Cu3Au-type VIr3
functional: r²SCAN
density of states within about 0.4 eV of the Fermi energy: 0.584 states/eV per atom

Ti2NbMo5 [No. 139], point defect Nb_{Mo}^0 (next to 8 Mo), 32-atom supercell
functional: r²SCAN+D3(BJ)-ATM
density of states within about 0.4 eV of the Fermi energy: 1.002 states/eV per atom

ZrTaSe2Te2 [No. 164]
functional: r²SCAN
density of states within about 0.4 eV of the Fermi energy: 0.389 states/eV per atom

Hf4SnC2Bi [No. 187], point defect Ga_{Sn}, on 1 of 4 sublattice sites
functional: LDA
density of states within about 0.4 eV of the Fermi energy: 0.399 states/eV per atom

TaSi6C7 [No. 160]
functional: LDA
density of states within about 0.4 eV of the Fermi energy: 0.164 states/eV per atom

Ba4BiSe2 [No. 141], point defect Zr_{Ba}, on 1 of 16 sublattice sites
functional: GGA-PBEsol
density of states within about 0.4 eV of the Fermi energy: 0.684 states/eV per atom

Sn5Ge7 [No. 143], point defect In_{Sn} (next to 1 Ge and 3 Sn), on 1 of 15 sublattice sites
functional: HSE12
density of states within about 0.4 eV of the Fermi energy: 0.106 states/eV per atom

Mn3Fe3Ge2 [P-6m2], In substituting for Ge (site 1 of 2), 1 in 6
functional: r²SCAN+rVV10
density of states within about 0.4 eV of the Fermi energy: 0.677 states/eV per atom
spin polarization around the Fermi energy: -36.58 %
net spin magnetisation per cell: 54.79 Bohr magnetons
largest on-site spin moment: 3.536 Bohr magnetons

SnCoGe [No. 216], point defect In_{Ge}, on 1 of 8 sublattice sites
functional: r²SCAN
density of states within about 0.4 eV of the Fermi energy: 0.589 states/eV per atom

Ti8Ge4AlSnPb2 [No. 12]
functional: HSE12
remark: doubtful: it relaxed to a cell whose proportions differ from the given one's by over 8%
density of states within about 0.4 eV of the Fermi energy: 0.323 states/eV per atom
excess enthalpy over a mechanical mixture of P2/m Ti4Ge2SnPb and P2/m Ti4Ge2AlPb: 3.939 meV per atom

Pd12GaSb3 [No. 123], point defect Pd_{Sb}^0 (site 2 of 2), 32-atom supercell
functional: r²SCAN+rVV10
density of states within about 0.4 eV of the Fermi energy: 0.543 states/eV per atom

UWB4 [No. 65]
functional: r²SCAN
density of states within about 0.4 eV of the Fermi energy: 0.486 states/eV per atom
spin polarization around the Fermi energy: 28.06 %